First-principles data

Crystal	Case	Theory	Remark	log10 k_f (k_f in s⁻¹, ZPE-corrected) at 125 °C	log10 k_f (k_f in s⁻¹, ZPE-corrected) at 400 °C	Common logarithm of the zero-point-corrected back-reaction rate in s⁻¹ at 125 °C	Common logarithm of the zero-point-corrected back-reaction rate in s⁻¹ at 400 °C
threefold-coordinated C atom with one dangling bond and three Si neighbours, near the interface between SiO2 and the polar (0001) and (000-1) faces of 4H-SiC (model no. 3)	0.7 Å into the 4H-SiC from interface 2, the C face, (000-1), of 4H-SiC against SiO2, total charge 0, reaction: C• + H2 → C-H + H	HISS + transition-state theory with a kT/h prefactor	one path at one site in one model; the same calculation in HSE06 missed its lab check	9.6	11.2	9.8	11.3